First-principles data

PBE gives Os<sub>3</sub>BeMn<sub>4</sub>Ti<sub>8</sub> [Pm-3m] a V/N of 14 Å3/atom.